Compound	System	Theory	Result
c-elemental silicon	defect pair of substitutional boron and substitutional indium, charge -1, spin 1/2, about C3v symmetry, nucleus: Si with 4 Si at 2.35 to 2.36 Å, 6.25 Å from the atom with the most spin, mean of 3 alike	DD-PBE0 on HSE06 geometries	∫(ρ↑ − ρ↓) dV over the atom's Voronoi cell 0.019 electrons
La,Y-codoped polar orthorhombic (Pca2_1) ZrO₂ with La on 3.12% and Y on 3.12% of the cation sites and compensating vacancies on 1.56% of the O sites	no applied stress, one quasirandom Zr₃₀LaYO₆₃ supercell, single-domain homogeneous reversal by way of the T phase (P4_2/nmc)	HSE06 on r2SCAN+rVV10 geometries	calculated Eg (at the transition state) 5.1 eV